{"compound": "CuPtS2", "space_group": "Pmna", "method": "DFT-r2SCAN", "main component V_zz of the EFG tensor at Cu [×10²¹ V/m²]": 2.53, "EFG asymmetry parameter η at the Cu site": 0.29, "magnitude of e²qQ/h at the Cu site [MHz]": 13.4, "frequency of the uppermost Cu NQR line [MHz]": 6.81, "main component V_zz of the EFG tensor at S [×10²¹ V/m²]": 4.43, "EFG asymmetry parameter η at the S site": 0.36}
{"compound": "BWO", "space_group": "Pca21", "method": "DFT-r2SCAN", "main component V_zz of the EFG tensor at W [×10²¹ V/m²]": -38.8, "EFG asymmetry parameter η at the W site": 0.34}
{"compound": "YPuO4", "space_group": "P4/mmm", "method": "r²SCAN+U", "main component V_zz of the EFG tensor at Y [×10²¹ V/m²]": -2.16, "EFG asymmetry parameter η at the Y site": 0.00, "main component V_zz of the EFG tensor at O [×10²¹ V/m²]": -3.66, "EFG asymmetry parameter η at the O site": 0.89, "magnitude of e²qQ/h at the O site [MHz]": 2.27, "frequency of the uppermost O NQR line [MHz]": 0.610}
{"compound": "C12H11FeNO5S", "space_group": "P-1", "method": "r²SCAN+rVV10", "main component V_zz of the EFG tensor at S [×10²¹ V/m²]": 14.6, "EFG asymmetry parameter η at the S site": 0.46, "magnitude of e²qQ/h at the S site [MHz]": 24.5, "frequency of the uppermost S NQR line [MHz]": 12.7}
{"compound": "AgS4", "space_group": "C2/m", "method": "r²SCAN+rVV10", "main component V_zz of the EFG tensor at Ag [×10²¹ V/m²]": 11.4, "EFG asymmetry parameter η at the Ag site": 0.24}
{"compound": "Tl3Y3PaS8", "space_group": "R-3m", "method": "r²SCAN+rVV10", "main component V_zz of the EFG tensor at Tl [×10²¹ V/m²]": -7.12, "EFG asymmetry parameter η at the Tl site": 0.18, "main component V_zz of the EFG tensor at Y [×10²¹ V/m²]": 2.30, "EFG asymmetry parameter η at the Y site": 0.01}
{"compound": "Rb2BeGeCl6", "space_group": "R3m", "method": "r²SCAN+rVV10", "main component V_zz of the EFG tensor at Be [×10²¹ V/m²]": 0.98, "EFG asymmetry parameter η at the Be site": 0.00, "magnitude of e²qQ/h at the Be site [MHz]": 1.25, "frequency of the uppermost Be NQR line [MHz]": 0.625, "main component V_zz of the EFG tensor at Ge [×10²¹ V/m²]": -7.87, "EFG asymmetry parameter η at the Ge site": 0.00}
{"compound": "PbBi2Ta2O9", "space_group": "Cmcm", "method": "DFT-r2SCAN", "main component V_zz of the EFG tensor at Ta [×10²¹ V/m²]": -6.65, "EFG asymmetry parameter η at the Ta site": 0.39, "magnitude of e²qQ/h at the Ta site [MHz]": 510, "frequency of the uppermost Ta NQR line [MHz]": 108}
{"compound": "Ba3SrRu2O9", "space_group": "C2/c", "method": "DFT-r2SCAN", "main component V_zz of the EFG tensor at Sr [×10²¹ V/m²]": -3.08, "EFG asymmetry parameter η at the Sr site": 0.96, "magnitude of e²qQ/h at the Sr site [MHz]": 22.7, "frequency of the uppermost Sr NQR line [MHz]": 3.49, "main component V_zz of the EFG tensor at Ru [×10²¹ V/m²]": -2.01, "EFG asymmetry parameter η at the Ru site": 0.59}
{"compound": "LaZn3", "space_group": "Pmmn", "method": "DFT-r2SCAN", "main component V_zz of the EFG tensor at La [×10²¹ V/m²]": -2.38, "EFG asymmetry parameter η at the La site": 0.56, "magnitude of e²qQ/h at the La site [MHz]": 11.8, "frequency of the uppermost La NQR line [MHz]": 2.45}
{"compound": "ScOs3B4", "space_group": "Cmcm", "method": "DFT-r2SCAN", "main component V_zz of the EFG tensor at Sc [×10²¹ V/m²]": 2.88, "EFG asymmetry parameter η at the Sc site": 0.34, "magnitude of e²qQ/h at the Sc site [MHz]": 15.3, "frequency of the uppermost Sc NQR line [MHz]": 3.24}
{"compound": "SrMg6Ga2", "space_group": "P4/mmm", "method": "DFT-r2SCAN", "main component V_zz of the EFG tensor at Sr [×10²¹ V/m²]": 2.24, "EFG asymmetry parameter η at the Sr site": 0.00, "magnitude of e²qQ/h at the Sr site [MHz]": 16.5, "frequency of the uppermost Sr NQR line [MHz]": 2.76, "main component V_zz of the EFG tensor at Ga [×10²¹ V/m²]": 2.03, "EFG asymmetry parameter η at the Ga site": 0.00}
{"compound": "CaAu2ZnAl", "space_group": "I-4m2", "method": "DFT-r2SCAN", "main component V_zz of the EFG tensor at Ca [×10²¹ V/m²]": 2.18, "EFG asymmetry parameter η at the Ca site": 0.00, "magnitude of e²qQ/h at the Ca site [MHz]": 2.15, "frequency of the uppermost Ca NQR line [MHz]": 0.460, "main component V_zz of the EFG tensor at Zn [×10²¹ V/m²]": 0.08, "EFG asymmetry parameter η at the Zn site": 0.00}
{"compound": "Cu2C2N3H2Cl2", "space_group": "Imma", "method": "DFT-r2SCAN", "main component V_zz of the EFG tensor at Cl [×10²¹ V/m²]": 5.86, "EFG asymmetry parameter η at the Cl site": 0.55, "magnitude of e²qQ/h at the Cl site [MHz]": 11.6, "frequency of the uppermost Cl NQR line [MHz]": 6.08}
{"compound": "MoMn2", "space_group": "Fd-3m", "method": "DFT-r2SCAN", "main component V_zz of the EFG tensor at Mo [×10²¹ V/m²]": 2.70, "EFG asymmetry parameter η at the Mo site": 0.03, "magnitude of e²qQ/h at the Mo site [MHz]": 1.43, "frequency of the uppermost Mo NQR line [MHz]": 0.430, "main component V_zz of the EFG tensor at Mn [×10²¹ V/m²]": 0.88, "EFG asymmetry parameter η at the Mn site": 0.60}
{"compound": "Ca4MgPd5", "space_group": "P4/mmm", "method": "DFT-r2SCAN", "main component V_zz of the EFG tensor at Mg [×10²¹ V/m²]": 0.27, "EFG asymmetry parameter η at the Mg site": 0.00, "magnitude of e²qQ/h at the Mg site [MHz]": 1.29, "frequency of the uppermost Mg NQR line [MHz]": 0.387}